Nb2AgRuIr2Cu2 in Pmmm, 1 + 1 superlattice / GGA-PBEsol / computed band gap 0.00 eV